Calculated properties

We ran HSE06+D3(BJ) on trigonal GaIn2Se2S (P3m1) and found that its calculated largest eigenvalue gap in the neighborhood of the Fermi level is 1.375 eV and its calculated E_LUMO − E_HOMO is 1.375 eV.
When a neutral H interstitial defect (H_i) in monoclinic ZnSrB2O5 (C2) (cell size N_atoms = 27) is calculated with LDA, the calculated largest eigenvalue gap in the neighborhood of the Fermi level is 2.713 eV and the calculated E_LUMO − E_HOMO is 0.000 eV.
We ran MACE-MPA-0 (machine-learned potential) on orthorhombic Ru4TiSi2Ge (Pmmm) and found that its cell volume per atom is 13 A^3/atom.
When the (11-20) surface plane of trigonal Pd3Co3Fe2 (P3m1) (4.0 Å thin film) is calculated with HSE06, the calculated bandgap is 0.0 eV.
We ran TM on substitutional Mo (Mo_Ag) in hcp elemental silver (P63/mmc) (1 of 36 replaced) (remark: doubtful: it includes the strain energy of another functional's geometry) and found that its energy of substitution is 2.9 eV.
We ran PET-OMat-S (machine-learned potential) on a Li dopant on a Si site (Li_Si) in ε-iron monosilicide (P213) (1 of 16 replaced) and found that its energy of substitution is 1.9 eV.
We ran r2SCAN on a Fe dopant on a Ni site (Fe_Ni) (next to 6 Co and 6 Ni) in rhombohedral Ni3Pt2Co2 (R-3m) (with 16.7% iron) and found that its unit-cell parameter a is 2.642 Å, its c is 43.24 Å, its avg. dopant–NN distance (12 neighbors) is 2.535 Å and its per-atom volume change ΔV/V0 is 0.873 %.
When the (010) surface plane of monoclinic Be2MgSe3 (Cc) (5.8 Å thin film) is calculated with HSE06, the E_surf is 0.5 J/m2.
We ran PBEsol on the (100) surface of RbAgHgTe2 (C2/m) (13.7 Å film) and found that its E_surf is 0.2 J/m2.
We ran PBEsol on Ti3NbC2N2 (R3m) and found that its E_form is -1.3 eV atom⁻¹.
When the (010) surface plane of monoclinic CdCs2AsH (P21/m) (6.7 Å thin film) is calculated with HSE06, the film thickness (nucleus to nucleus) is 6.219 Å and the shortest interatomic distance d_min is 1.901 Å.
We ran r2SCAN on an In dopant on a Cd site (In_Cd) in tetragonal ordered Mg0.4Cd0.4Zn0.2Te (I-4m2) (with 25% indium) and found that its unit-cell parameter a is 4.561 Å, its c is 32.64 Å, its avg. dopant–NN distance (4 neighbors) is 2.970 Å and its per-atom volume change ΔV/V0 is 1.954 %.
When orthorhombic BiY4Te2S (Imma) is calculated with PBEsol (remark: doubtful: the cell and its end members may not have kept one structure), the ΔE_mix vs. Cmmm Y4BiTe3 and Cmmm Y4BiS3 is 87.30 meV atom⁻¹.
We ran vdW-DF2 on a neutral vacancy on the Ir sublattice (v_Ir) in cubic IrV2Ti (F-43m) (cell size N_atoms = 32) and found that its average DOS within approximately ±0.4 eV of the Fermi level is 1.091 states/eV per atom, its spin polarization near the Fermi level is -1.56 %, its net spin magnetic moment per cell is 1.2 Bohr magnetons and its maximum site-projected spin moment is 0.915 Bohr magnetons.
We ran PBEsol on Cs3CrF6 (Fm-3m) and found that its total magnetic moment per atom is 0.3 Bohr magnetons per atom.
When a P dopant on a Se site (P_Se) (site 1 of 3) in trigonal ordered Cd0.5Hg0.5Se0.5Te0.5 (P3m1) (1 of 9 replaced) is calculated with r2SCAN+rVV10, the calculated E_LUMO − E_HOMO is 0.000 eV.
When La8Ge3Se5 (R-3m) is calculated with BEEF-vdW, the average DOS within approximately ±0.4 eV of the Fermi level is 0.373 states/eV per atom.
When the (100) surface of UO3 (P212121) (13.0 Å film) is calculated with PBEsol+D4, the electron affinity χ is 5.0 eV.
We ran r2SCAN+SOC on the (110) surface of CaY3Bi4 (P2/c) (11.2 Å film) (remark: doubtful: it includes the strain energy of another functional's geometry) and found that its E_surf is 0.7 J/m2.
When the (110) surface of NbIrCuAl (F-43m) (6.5 Å film) is calculated with HSE06 (remark: doubtful), the work function is 4.5 eV.
We ran r2SCAN+D3(BJ)-ATM on an In dopant on a Si site (In_Si) in Cr3Si-type trimolybdenum silicide (1 of 8 replaced) and found that its energy of substitution is 2.1 eV.
When the (010) surface plane of orthorhombic Ru3TiSc2Si3 (Amm2) (11.6 Å thin film) is calculated with HSE06, the average DOS within approximately ±0.2 eV of the Fermi level is 0.391 states/eV per atom.
We ran LDA on the (010) surface plane of orthorhombic Ag2SiSeTe2 (Cmc21) (11.1 Å thin film) and found that its electron affinity χ is 4.5 eV.
We ran r2SCAN on monoclinic ordered Zn0.625Hg0.375Se0.5Te0.5 (Cm) and found that its average distance from Zn to its 4 nearest neighbors is 2.569 Å and its average distance from Hg to its 4 nearest neighbors is 2.753 Å.
We ran HLE17 on a neutral vacancy on the Y sublattice (V_Y) in tetragonal Rh3Hf2Y (P4/mmm) (cell size N_atoms = 24) and found that its average DOS within approximately ±0.4 eV of the Fermi level is 0.709 states/eV per atom.
When a neutral vacancy on the Si sublattice (V_Si) (site 3 of 9) in trigonal Sn2GeSi9 (P3m1) (48-atom supercell, elemental reference states) is calculated with PET-OMat-S (machine-learned potential), the ΔEf is 1.7 eV.
We ran LDA on a neutral vacancy on the Ge sublattice (V_Ge) in trigonal Sn2GeSe3 (P3m1) (24-atom supercell, elemental reference states) (remark: doubtful: it includes the strain energy of another functional's geometry) and found that its ΔEf is 0.6 eV.
We ran r2SCAN on hexagonal PdTiSi (P-62m) and found that its E_form is -0.8 eV atom⁻¹.
We ran r2SCAN on tetragonal PbSn3Zn2Rh8Fe2 (I4/mmm) and found that its E_form is -0.4 eV atom⁻¹.
We ran PBEsol on monoclinic Bi2Ba2O2Te3 (C2/m) (remark: doubtful) and found that its hole effective mass mh* harmonically averaged over directions is 0.313 m0.
We ran PBEsol on a (001)-cut slab of Nb2Ta8Zr (about 7 Å thick, orientation given in the ordered crystal's axes, with tungsten in place of the outermost tantalum) and found that its work function is 4.0 eV.
When Pd8Cd5Au3Bi2 (Cm) is calculated with MACE-MPA-0 (machine-learned potential), the cell volume per atom is 18 A^3/atom.